IrBiP (001) surface (P2_1/c, no. 14), 5.9 Å film / HSE06 hybrid DFT (remark: doubtful) / E_vac − E_F: 4.54 eV
Ir, (0001) surface slab, about 13 Å thick / DFT (PBEsol) / E_vac − E_F: 5.58 eV
Co2PtNi2, (10-11) surface slab, about 9 Å thick (on the ordered crystal's own axes) / HSE06 hybrid DFT (remark: doubtful) / E_vac − E_F: 4.45 eV
Pd4Cu (110) surface (I4/mmm, no. 139), 7.7 Å film / HSE06 hybrid DFT / E_vac − E_F: 5.07 eV
Ti3TaNb (110) surface (C2/m, no. 12), 12.8 Å film / HSE06 hybrid DFT / E_vac − E_F: 3.54 eV
LaRu2NiGa4 (10-10) surface (R-3m, no. 166), 3.6 Å film / r2SCAN+rVV10 / E_vac − E_F: 3.90 eV
Zr3Ir2AuAl3 (P-62m), (10-10) surface, 18.9 Å film / r2SCAN meta-GGA / E_vac − E_F: 3.96 eV
LaYS2 (11-20) surface (R-3m, no. 166), 5.9 Å film / r2SCAN+SOC / E_vac − E_F: 2.30 eV
ZrRuIn (Cmcm), (110) surface, 8.1 Å film / DFT (PBEsol) / E_vac − E_F: 3.40 eV
PtNb2S6, neutral Nb vacancy (V_Nb) in a sheet, 27-atom cell / r2SCAN meta-GGA / E_vac − E_F: 5.17 eV
HfMo2Ga2, (100) film, about 10 Å thick (on the ordered crystal's own axes), with Al for the outermost Ga / DFT (PBEsol) / E_vac − E_F: 4.42 eV
Sr2ZnGeN (010) surface (P2_1/m, no. 11), 9.4 Å film / r2SCAN+D3(BJ)-ATM / E_vac − E_F: 3.24 eV
VNiGe (110) surface (Pnma, no. 62), 9.3 Å film / r2SCAN+rVV10 / E_vac − E_F: 4.40 eV
Hf5CuZn4 (110) surface (P4/mmm, no. 123), 9.2 Å film / DFT-LDA / E_vac − E_F: 3.89 eV
AgCu2AuSn2 (010) surface (Cmcm, no. 63), 18.9 Å film / r2SCAN+SOC / E_vac − E_F: 4.56 eV
Mg2Ga2Al3 (110) surface (C2/m, no. 12), 11.2 Å film / r2SCAN meta-GGA / E_vac − E_F: 3.68 eV
Ti3Te2 (I4/mmm, no. 139), nanosheet, 1 layer / r2SCAN+D3(BJ) / E_vac − E_F: 4.16 eV
CaAgGe2, (010) surface slab, about 8 Å thick (on the ordered crystal's own axes), with Cu for the outermost Ag / r2SCAN meta-GGA / E_vac − E_F: 4.00 eV
Mg8Bi (110) surface (I4/mmm, no. 139), 13.7 Å film / DFT (PBEsol) / E_vac − E_F: 3.79 eV
Ti8Ta (I4/mmm), (110) surface, 12.2 Å film / HSE06 hybrid DFT / E_vac − E_F: 3.87 eV
LaScTiIr2 (100) surface (I-4m2, no. 119), 6.4 Å film / optB86b-vdW / E_vac − E_F: 3.73 eV
CaAg2Zn2 (100) surface (I4/mmm, no. 139), 8.3 Å film / HSE06 hybrid DFT / E_vac − E_F: 3.62 eV
NbMoSi (Pnma), (001) surface, 4.0 Å film / HSE06 hybrid DFT / E_vac − E_F: 4.38 eV
Ti3Ir2NiGa3 (10-10) surface (P-62m, no. 189), 6.1 Å film / DFT (PBEsol) / E_vac − E_F: 4.50 eV
Cu3Sn, (001) surface slab, about 10 Å thick / HSE06 hybrid DFT / E_vac − E_F: 4.37 eV
MoIr5 (C2/m), (010) surface, 7.7 Å film / DFT (PBEsol) / E_vac − E_F: 5.29 eV
Sc4Rh2NiGa (10-10) surface (R-3m, no. 166), 6.5 Å film / r2SCAN meta-GGA / E_vac − E_F: 3.37 eV
double perovskite Sr2CuWO6 (100) surface, 8.0 Å film / r2SCAN meta-GGA / E_vac − E_F: 5.39 eV
Ta2AuAl (I4/mmm), (100) surface, 7.8 Å film / r2SCAN meta-GGA / E_vac − E_F: 4.15 eV
IrPtGe2 (010) surface (P2_1/m, no. 11), 3.7 Å film / DFT (PBEsol) / E_vac − E_F: 4.81 eV
CuO2Br, (11-20) surface slab, about 9 Å thick (on the ordered crystal's own axes), with Ag for the outermost Cu / r2SCAN meta-GGA / E_vac − E_F: 5.58 eV
BaCaZn (110) surface (P4/mmm, no. 123), 8.2 Å film / SOGGA / E_vac − E_F: 2.64 eV